Ba2PrUO6 in I4/m | HSE06 hybrid DFT (remark: 4f moments left out) | max abs(m) in U atomic spheres: 0.88 μB
YCu6Al6 in Immm | r2SCAN meta-GGA | d_NN(Cu–Cu): 2.50 angstrom | first-neighbor distance r(Cu–Al): 2.51 angstrom | d_NN(Al–Al): 2.62 angstrom | first-neighbor distance r(Y–Al): 2.96 angstrom
C3H3O3F4 in C2/c | r²SCAN+rVV10 | calculated minimum direct band gap: 5.32 eV
LiLa4NiO8 in Cmmm | r²SCAN+U | magnetic moment per atom: 0.0 μ_B/atom